DFT results

r2SCAN+rVV10 gives the Mn5Ge3(0001)/Bi2Ru2O7(111) interface a work per unit area to separate the interface into two free surfaces of 2.58 J m⁻², a shortest interatomic distance across the interface of 1.83 Å and a work function difference (Mn5Ge3 minus Bi2Ru2O7) of -0.921 eV.

r2SCAN+rVV10 gives Pm-3m SrTiO3(100) on P42/ncm AuBr(001) a work per unit area to separate the interface into two free surfaces of 0.325 J m⁻², a shortest interatomic distance across the interface of 3.06 Å and an interface dipole potential of -0.683 eV.

r2SCAN+rVV10 gives the ZnTe(100)/BaSnO3(100) interface, coincidence cell 3 a work per unit area to separate the interface into two free surfaces of 1.11 J m⁻², a shortest interatomic distance across the interface of 2.07 Å and an interface dipole potential of 0.659 eV.

r2SCAN+rVV10 with HSE06 band edges predicts that AlInAs2(100) [zincblende (110)] on a Rb2CaH4(001) substrate has a valence-band edge of AlInAs2 above that of Rb2CaH4 of 1.88 eV and a conduction-band edge of AlInAs2 above that of Rb2CaH4 of -1.15 eV.

HSE06 with r2SCAN's spin-orbit shift gives a vertical MoxW1−xTe2 (x = 0.5)/WSSe heterostructure of monolayers a theoretical energy gap of WSSe of 1.90 eV and a theoretical energy gap of Mo0.5W0.5Te2 of 1.29 eV.

r2SCAN+rVV10 with HSE06 band edges predicts that a film of TiB(101) on AgScSe2(10-12) (remark: this method failed a lab check: a barrier's change between two metals on one substrate) has an electron injection barrier of 0.227 eV and a hole injection barrier of 1.12 eV.

r2SCAN+rVV10 with HSE06 band edges gives SrTiO3(100) on a BaMoO4(001) substrate a valence-band edge of SrTiO3 above that of BaMoO4 of 1.60 eV and a conduction-band edge of SrTiO3 above that of BaMoO4 of -0.590 eV.

r2SCAN+rVV10 with HSE06 band edges gives Ir(001) bonded to monazite-type LaPO4(010) an electron injection barrier of 4.23 eV.

r2SCAN+rVV10 with HSE06 band edges gives a NiSi2(111) contact to ML SnS2 (remark: this method failed a lab check: a barrier's change between two contacts, against spectra) an electron injection barrier of 0.201 eV and a hole injection barrier of 2.26 eV.

r2SCAN+rVV10 predicts that the Au(111)/BaCO3(100) interface (remark: this method failed a lab check: work of separation) has a work per unit area to separate the interface into two free surfaces of 0.539 J m⁻².

r2SCAN+rVV10 with HSE06 band edges gives P-3m1 CaMg2N2(0001) on F-43m InP(100) a valence-band edge of CaMg2N2 above that of InP of -0.215 eV and a conduction-band edge of CaMg2N2 above that of InP of 1.71 eV.

r2SCAN+rVV10 predicts that the Pa(110)/LiGa(111) interface has a work per unit area to separate the interface into two free surfaces of 1.52 J m⁻², a shortest interatomic distance across the interface of 2.86 Å and a work function difference (Pa minus LiGa) of 0.444 eV.

a dielectric-dependent hybrid+SOC gives SrSnO3/PbZr0.75Sn0.25O3 on PrScO3(001) a valence-band edge of SrSnO3 above that of PbZr0.75Sn0.25O3 of -1.32 eV, a theoretical energy gap of SrSnO3 of 4.33 eV and a theoretical energy gap of PbZr0.75Sn0.25O3 of 3.03 eV.

r2SCAN+rVV10 predicts that the Hf(0001)/NdSF(001) interface (remark: this method failed a lab check: work of separation) has a work per unit area to separate the interface into two free surfaces of 2.29 J m⁻².

r2SCAN+rVV10 with HSE06 band edges predicts that Pnma K2SO4(100) on P63/mmc WSe2(0001) has a valence-band edge of K2SO4 above that of WSe2 of -1.32 eV and a conduction-band edge of K2SO4 above that of WSe2 of 4.84 eV.

DFT (r2SCAN) gives Nb5Sb4 [I4/m] a r2SCAN-calculated adhesion work W_adh at the interface with MgO(001) of 0.17 J m⁻², a γ_int with MgO(001) (r²SCAN) of 1.66 J m⁻² and a wetting ratio on MgO(001) (r2SCAN) of 0.11.

r2SCAN+rVV10 gives the CaI2(0001)/Ca3SiO(110) interface a work per unit area to separate the interface into two free surfaces of 0.284 J m⁻², a shortest interatomic distance across the interface of 2.79 Å and an interface dipole potential of 0.330 eV.

r2SCAN+rVV10 with HSE06 band edges gives a film of TiN(100) on ErNiSb(110) (remark: this method failed a lab check: a barrier's change between two metals on one substrate; 4f levels left out) an electron injection barrier of 0.354 eV and a hole injection barrier of 0.0431 eV.

r2SCAN+rVV10 with HSE06 band edges gives a film of Cu2GeTe3(010) on PbSe(100) (remark: this method failed a lab check: a barrier's change between two metals on one substrate) a hole injection barrier of 0.342 eV.

r2SCAN+rVV10 gives the ZnSe(100)/Pb2ZrTiO6(110) [perovskite (100)] interface a work per unit area to separate the interface into two free surfaces of 1.10 J m⁻², a shortest interatomic distance across the interface of 1.93 Å and an interface dipole potential of 0.782 eV.

r2SCAN with hybrid band edges predicts that the a-Ba0.8Be0.2O–4H-SiC interface (remark: a learned potential made the glass; this method failed a lab check: barrier for electrons) has an electron injection barrier of -0.401 eV.

DFT (PBEsol) predicts that the scandium iridium boride ScIr3B [Pm-3m] has a compression modulus of 260 GPa.

r2SCAN+rVV10 gives Fm-3m CaO(100) on Immm LiC(101) a work per unit area to separate the interface into two free surfaces of 0.693 J m⁻², a shortest interatomic distance across the interface of 1.88 Å and an interface dipole potential of -0.826 eV.

r2SCAN+rVV10 gives the GeSb2Te4(0001)/hexagonal ZnS(10-10) [4H polytype] interface, coincidence cell 3 a work per unit area to separate the interface into two free surfaces of 0.265 J m⁻², a shortest interatomic distance across the interface of 2.82 Å and an interface dipole potential of -0.523 eV.